{"formula": "As1 Nb1 Ru1", "sg": "F-43m, #216", "xc": "rSCAN", "formation energy [eV per atom]": -0.61}